DFT results

At the r2SCAN level, tetragonal Cu5Pt2Rh (I4/mmm) shows an absorptive part of the interband relative permittivity at 3 eV of 11 and an absorptive part of the interband relative permittivity at 5 eV of 5.1.